DFT results

| compound | system | theory | calculated widest gap in the density of states around E$_{F}$ [eV] | calculated electronic gap between occupied and empty levels [eV] | lab value |
|---|---|---|---|---|---|
| alpha-As$_{2}$Te$_{3}$ | substitutional Cd on the As site ($\mathrm{Cd_{As}}$) (6-fold site), 1 in 12 | optB88-vdW | 0.551 | 0.000 | undoped As2Te3 (monoclinic, C2/m): band gap 1.0 eV (0 K) |